formula, space group, case, method, result, experiment
ordered Sc₀.₅Al₀.₅N, R3̄m, -, PET-OMAD-S (machine-learned potential), mean atomic volume 9.7 A^3/atom, -
D022 titanium trialuminide, -, -, r2SCAN meta-GGA, mean atomic volume 15.6 A^3/atom, -
zincblende aluminum arsenide, -, at 1 GPa, GGA-PBEsol, effective mass of electrons 0.31 m_e, "AlAs (zinc blende, F-43m) at ambient pressure: electron mass 0.71 m_e (density-of-states)"
zinc-blende GaAs, F-43m, at 6 GPa, HSE06 hybrid DFT, calculated band gap Eg 1.96 eV, "GaAs (zincblende, F-43m) at ambient pressure: band gap 1.43 eV"